{"compound": "copper", "space_group": "Fm3̄m", "system": "substitutional-interstitial Ni-N pair (Ni on the Cu site), 1.80 Å pair in a 108-site cell, 4 host atoms common to both first shells, N–Cu coordination number 5", "method": "r²SCAN", "nearest N–Cu separation [Å]": 1.92}